| compound | symmetry | system | functional | remark | result |
|---|---|---|---|---|---|
| elementary step CH3C(CH2)(CH3)N* + * → CH3C(CH2)CH3* + N* on tetragonal MoSi2(112) with Si termination | - | - | r2SCAN+rVV10//rev-vdW-DF2 | not checked against measurements; the surface itself rearranges | reaction energy for separately adsorbed reactants and products 0.17 eV |
| reaction of adsorbed cyclo[C(CHCH)CHCHCHCHCH] with adsorbed O to adsorbed cyclo[C(CHCH)CCHCHCHCH] and OH on Ru(10-15) | - | - | RPBE//rev-vdW-DF2 | not checked against measurements | reaction energy for separately adsorbed reactants and products 0.54 eV |
| α-cristobalite SiO2(101) with a surface fluorine density of 4.9 nm⁻² | - | etch step (*O)3SiF + CHF3(g) → (*O)2SiF2 + *OCHF2 (CHF3 breaking the Si-O back bond), 1.63 nm² supercell | r2SCAN+rVV10 | - | vibrational zero-point correction to ΔE‡ with respect to the pre-reaction adsorption complex -0.05 eV; zero-point correction to the barrier measured from the separated reactants -0.04 eV; zero-point contribution to the adsorption energy of the reactant 0.01 eV; ΔZPE_rxn (separated reactants → product) 0.05 eV |
| amorphous Si3N4 with 4.3×10¹⁴ cm⁻² NH2 and 4.3×10¹⁴ cm⁻² NH | - | tricarbonyl(trimethylenemethane)ruthenium adsorbed on a full inhibitor layer of 2,2,6,6-tetramethyl-3,5-heptanedione (enol) (bound by Hthd + NH2* → C11H19O2* + NH3; 1.7 per nm²), 10 Pa gas pressure, 1.16 nm² cell | transition-state theory on rev-vdW-DF2//r2SCAN+rVV10 | not checked against measurements; one patch of a glass that a learned potential made; the slab has a lower form; with estimated vibrations | log10 θ_eq of the intact molecule at 250 °C, neglecting reactions -10.1 |
| gas-phase abstraction reaction of ScBr3 with SiH3 to give ScBr2 and SiH3Br | - | - | PBE0-D3(BJ)//ωB97X-D3(BJ) | the same calculation in ωB97M-V missed its lab check on activation energies; the saddle lies below the separated products | Δ‡H at 298 K (doublet PES, referenced to separated reactants) -40.4 kJ/mol |
| initially bare Si0.5Ge0.5(100), with buckled dimers (p(2×2)), after adsorbing 3.3 Br per nm² | - | removal of one surface atom as GeBr4(g), surface unit cell of 1.23 nm² | r2SCAN+rVV10 | not checked against measurements; an upper bound; one random arrangement of the alloy | ΔE_removal at the most favorable site found, with any ligands drawn from the surface 6.62 eV |
| electron-induced heterolytic cleavage CH2FCHF → CH2FCH⁺ + F⁻ with isomerization of the cation in the gas phase | - | parent molecule: 1,2-difluoroethyl radical | ωB97M-V//ωB97X-D3(BJ) | not checked against measurements | thermodynamic threshold energy at 0 K 8.73 eV |
| one Ru adatom on Stone-Wales-defective free-standing graphene | - | - | RPBE on r2SCAN+rVV10 geometries | the same calculation in r2SCAN+rVV10 missed its lab check | binding energy at the global-minimum site with respect to the free atom, positive if bound 1.87 eV; saddle-point energy for passing through, measured from the free-atom limit 1.07 eV; ΔE_min (ref. adatom on pristine sheet) -0.95 eV; relative energy of the pass-through transition state (zero: adatom on pristine sheet) 1.98 eV |
| HF* → F* + H* on F-precovered Rh(111) (13.9 F atoms/nm²) | - | 1.01 nm² surface supercell | harmonic transition-state theory on r2SCAN+rVV10//rev-vdW-DF2 | the same calculation in rev-vdW-DF2 missed its lab check on clean surfaces' barriers; an adsorbed atom has sunk below the surface; the products may have a lower form, or attract; the slab's lower magnetic state isn't used | log10 of the reverse rate coefficient in s⁻¹ per surface site at 300 °C, for unit coverages of the reacting species 12.5 |
| V_O with NH added, near the amorphous HfO2/amorphous In2O3 interface | - | a-In2O3 side of interface 1, d = 6.5 Å | HSE06 hybrid DFT | one site in one model; a lower structure may be missing; not checked against measurements | BE w.r.t. free NH radical (E_F at amorphous In2O3 CB minimum, positive = bound) 3.76 eV |
| calcium-doped Hf0.5Zr0.5O2 in the polar Pca2_1 phase, Ca on 3.12% of cation sites with compensating V_O on 1.56% of O sites | - | (001) film with ε_xx = ε_yy = -3% in the film plane, one Zr16Hf15CaO63 SQS supercell, homogeneous reversal, former spacer layers carrying the polarization afterwards and former polar layers acting as spacers | r2SCAN meta-GGA | not checked against measurements | ferroelectric switching barrier 62.4 meV per formula unit; energy of the switched state relative to the initial state, with the dopant sites unchanged 25.8 meV per formula unit; spontaneous polarization P_s (half the switched charge along c) 56.9 μC/cm² |
| SrTl | Pm-3m | - | r2SCAN + Boltzmann transport with electron-phonon scattering | this method missed its lab check on Hall coefficients for a constant mean free path; the phonons aren't converged | low-field Hall coefficient R_0 at T = 295 K 1.24 ×10⁻¹⁰ m³/C; 295 K carrier Hall mobility (phonon scattering only) 3.7 cm2/V·s |
| H solute at the Σ9(221)[1-10] STGB in fcc Ir | - | solute coverage of one atom per 0.89 nm² | RPBE | the same calculation in r2SCAN missed its lab check | solute trapping energy at the most stable trap site relative to an interstitial site in bulk Ir, negative if trapped -0.78 eV |
| gas-phase reaction Si(CH2tBu)F3 → SiF3 + CH2tBu | - | - | PBE0-D3(BJ) | - | Si-C bond length to the leaving ligand in the reactant 1.838 Å; total bond order to the leaving ligand (Wiberg-Mayer analysis) 0.86; relaxed force constant of the cleaved bond, before cleavage 314 N/m; atoms-in-molecules (AIM) charge on the leaving ligand in the reactant -0.64 e; vertical electronic dissociation energy (unrelaxed fragments) 448 kJ/mol |
| reaction Si3H8* + I* → SiH3SiH2SiH2* + HI* on Si-terminated ZrSi2(021) (axes c < a < b) | - | - | optB88-vdW//rev-vdW-DF2 | not checked against measurements; a pose with a barely broken bond is lower | reaction energy for separately adsorbed reactants and products 0.60 eV |
| dissociation of adsorbed MoO(NH3)Cl4 into adsorbed MoO(NH3)Cl3 and Cl on Mo/N-terminated β-Mo2N(001) | - | - | rev-vdW-DF2 | this method puts whole depositions too far uphill | reaction energy for separately adsorbed reactants and products -2.38 eV |
| zircon-type HfSiO4 | - | Ge_Hf defect, lowest formation energy configuration for each q | HSE06 hybrid DFT | not checked against measurements | change in charged-state formation energy at E_F = VBM, q = -2, hydrostatic ΔV/V = -1.5% 249 meV; change in charged-state formation energy at E_F = VBM, q = -2, hydrostatic ΔV/V = +1.5% -259 meV; strain-induced shift in formation energy under -2% in-plane biaxial strain on (001), q = -2, E_F = E_VBM 388 meV; strain-induced shift in formation energy under +2% in-plane biaxial strain on (001), q = -2, E_F = E_VBM -436 meV; formation energy at -1% strain under [100] uniaxial stress relative to the unstrained crystal, charge state -2, energetically most favourable orientation, Fermi level at the valence band maximum 92 meV; formation energy at +1% strain under [100] uniaxial stress relative to the unstrained crystal, charge state -2, energetically most favourable orientation, Fermi level at the valence band maximum -103 meV |
| orthorhombic YSn2 | Cmcm, #63 | at the r2SCAN equilibrium geometry, lattice constants ordered c < a < b | r2SCAN+SOC + Boltzmann transport with a constant mean free path | not checked against measurements | orbital magnetoresistance with the field perpendicular to the current (three-axis average, field × mean free path = 100 T nm) 1.8 %; orbital magnetoresistance with the field perpendicular to the current (three-axis average, field × mean free path = 1000 T nm) 44 %; orbital Δρ/ρ (B ∥ I, three-axis average, Bℓ = 100 T nm) 0.98 %; orbital Δρ/ρ (B ∥ I, three-axis average, Bℓ = 1000 T nm) 20 % |
| substitutional Ti_Hf defect at the (010) 180° domain wall of Pca2_1 HfO2 | - | defect of charge 0 at (0, 0, 0) in paraelectric parent coordinates, one per 53 Å² of wall, tetragonal pattern unreversed, polar layers unshifted | LDA on r2SCAN+rVV10 geometries | not checked against measurements | binding energy between defect and domain wall, E_b > 0 for attraction 0.185 eV; magnitude of the energy change of the defect from one domain to the other 0.001 eV |
| bare TiN(100) | - | surface N atom (bonded to 5 Ti, and to Hf of the adsorbate; 0.1 Å above the adsorbate-free surface's top heavy atom) beside intact adsorbed Hf(NMe2)4, coverage 0.86 per nm² | r2SCAN on r2SCAN+rVV10 geometries | - | net Bader charge of the nitrogen atom in the ground state -1.86 e; Bader charge of N with the core hole (hole charge included) -1.54 e |
| a-InGaZnO4 (cooling rate 270 K/ps) | - | O atom (bonded to 3 In and 1 Ga at 1.98 to 2.25 Å), quenched structure 5, no defects | HSE06 on r2SCAN geometries | such values missed their lab check; a learned potential made the glass; the sign means little, as η is near 1 | ¹⁷O C_Q 1.06 MHz |
| HfZrO4 | Pc | Sb on Hf's site, polar orthorhombic phase, Hf and Zr in alternate (001) planes, charge -1, atom: O with 2 Zr at 2.12 to 2.16 Å, 1 Hf at 2.20 Å and 1 Sb at 2.32 Å, 2.3 Å from the defect | r2SCAN ΔSCF | such values missed their lab check | O 1s binding energy shift with respect to the corresponding site in the pristine bulk -0.54 eV; O 1s core-level shift with respect to the site-averaged pristine bulk value -0.33 eV; initial-state contribution to the O 1s core-level shift relative to the same site in the perfect crystal -0.30 eV; final-state term of the O 1s CLS (referenced to the equivalent site in the defect-free bulk) -0.24 eV |
| V_O + NH near the interface of a-SiO2 on a-InGaZnO4 (model no. 2) | - | a-InGaZnO4 side of interface 2, d = 1.3 Å | HISS | one site in one model; includes a wider rearrangement of the stack; an unsure charge correction; its depth differs with its charge; the same calculation in HSE06 missed its lab check | E_t − E_v (+3/+2), a-InGaZnO4 1.97 eV |
| 4H-SiC | - | H_i-H_i, lowest formation energy configuration for each q | r2SCAN meta-GGA | the pair may not be bound; not checked against measurements | relaxation volume of the defect with charge +2, electron chemical potential at the VBM 6.5 Å^3; relaxation volume for q = +2, E_F at the CBM 7.3 Å^3; gradient of formation energy against tensile biaxial strain, (001) plane, charge +2, p-type limit (E_F at VBM) -242 meV/%; strain sensitivity of the defect formation energy under [100] uniaxial tensile stress, signed minimum over orientations (q = +2, Fermi level at VBM) -101 meV/%; formation energy change per unit tensile strain under [100] uniaxial stress, highest value over orientations, q = +2, E_F at the valence band maximum -94 meV/% |